Calculations on orthorhombic dilithium cuprate (Li2CuO2) (Immm) with HSE06+D3 yield a calculated lowest direct bandgap of 4.01 eV and a mass density of 3.93 g/cm3. Experimentally, it has a density of 3.68 g/cm³ (single crystal, X-ray diffraction).